Computed values

compound; space group; method; average volume per atom [A^3/atom]
Pd2ICl3; P1; r2SCAN+rVV10; 24.6
CsAcGeTe4; P21; r2SCAN+rVV10; 40.1